Sc$_8$CN$_3$ (R$\bar{3}$m), oxygen at an interstitial site by DFT (r2SCAN) -> binding energy of an extra oxygen atom to the host lattice 6.86 eV, relaxation volume of one O interstitial -6.2 Å^3, change in total magnetization of the cell upon insertion of one O atom 0.00 Bohr magnetons
(101) dihafnium silicide surface (I4/mcm) by DFT (PBEsol) -> work function Φ 3.53 eV
Ca5B3N6 (Im-3m) by DFT (r2SCAN) -> E$_{form}$ -1.27 eV atom⁻¹
Y$_2$Co$_3$Si$_5$ (C2/c) by DFT (r2SCAN) -> ρ 5.62 g cm⁻³, E$_{compound}$ − E$_{competing}$ phases -8 meV atom⁻¹, E$_{coh}$ per atom 5.28 eV atom⁻¹, total density of states (TDOS) at E$_F$ 0.39 per eV per atom